DFT results

PaBi (space group Fm-3m, cubic), NSP calculation | r2SCAN | calculated band gap 0.00 eV
SnGeSe4 (space group I-4, tetragonal) | r²SCAN+rVV10 | bulk modulus 20 GPa
Li3GeAs3Te7 (space group R3) | r2SCAN | calculated band gap 1.16 eV
Zr2RhIrGeTe (space group Pmm2, orthorhombic) | r2SCAN | calculated least direct gap 1.32 eV
Sc2SnN (space group P-3m1) | r2SCAN | formation energy -1.30 eV/atom
BiNiO3 (space group P21/c, monoclinic) | r2SCAN | formation energy -1.09 eV/atom
ZrS3 (space group P21/m) | r²SCAN+rVV10 | magnetic moment 0.00 μB/atom
MgHgCd2Se4 (space group I-42m, tetragonal) | r²SCAN+rVV10 | lattice thermal conductivity in its best direction at 300 K by the Boltzmann equation in r2SCAN 1.39 W/(m K)
TlBaAg2Cu2Se4 (space group Cmm2, orthorhombic), (110) surface plane | r2SCAN | surface energy 0.41 J/m2
La4Ti3O12 (space group R-3, rhombohedral) | r2SCAN | bulk modulus 165 GPa
CaHf2N3 (space group P-3m1) | the RPA on the rivals' mixture (on r²SCAN's orbitals) | energy above the rivals' mixture by the RPA 12 meV per atom
YZr6NbN8 (space group Fm-3m, cubic) | r2SCAN | logarithmic mean energy of the phonons that couple in r2SCAN 24.6 meV | London penetration depth without defects in r2SCAN 45 nm | coherence length without defects in r2SCAN 28 nm | spread of the superconducting gap over the Fermi surface in r2SCAN 38 % | product of λ and the phonons' mean square energy in r2SCAN 1221 meV²
Pb12Bi2Se15 (space group R-3m, rhombohedral) | r²SCAN+rVV10 | density 8.09 g/cm³ | energy above competing phases 3 meV/atom | cohesive energy 3.48 eV/atom
LiGdTi2O6 (space group Cmc21, orthorhombic) | r2SCAN | magnetic moment 0.00 μB/atom
γ-TiCu (space group P4/nmm, tetragonal) | r2SCAN | density 6.56 g/cm³ | energy above competing phases -10 meV/atom | cohesive energy 4.43 eV/atom | states at Fermi level 0.58 per eV per atom [experiment: TiCu (amorphous): density = 6.25 g/cm³]
PdAgAu2 (space group P4/mmm, tetragonal) | r2SCAN | volume 16.8 Å³/atom
PtZn4 (space group Cm, monoclinic) | r2SCAN | spin polarisation of the current, negative for the minority spin 0.00 % | lowest plasma frequency of any direction 4.44 eV | highest plasma frequency of any direction 5.35 eV | resistivity times mean free path 18.1 10⁻¹⁶ Ω m² | resistivity times mean free path, along the best axis 15.2 10⁻¹⁶ Ω m² | resistivity times mean free path, along the worst axis 20.2 10⁻¹⁶ Ω m²
BeMnO2 (space group I-42d) | r²SCAN+U | density 4.21 g/cm³ | energy above competing phases 64 meV/atom
ternary skutterudite Ge3Ir2Se3 (space group R-3) | r²SCAN+rVV10 | shear modulus 78 GPa | Young's modulus 194 GPa
La3ScO6 (space group R-3, rhombohedral) | MPB, on r²SCAN with the gap of HSE06 | shortest wavelength at which a waveguide's dispersion is anomalous 595 nm
Lu3BiMo2O12 (space group P2/c, monoclinic), (110) surface plane | r²SCAN+U (remark: perhaps lowered by a distortion) | surface energy 0.86 J/m2
TlMg2SbO6 (space group R3, rhombohedral) | r²SCAN+rVV10 | shear modulus 70 GPa | Young's modulus 181 GPa
Li8Cr3Si6F6 (space group I4/mmm, tetragonal), (001) surface plane | r2SCAN | surface energy 0.27 J/m2
WMo3O6 (space group R3, rhombohedral) | r²SCAN+U | bulk modulus 193 GPa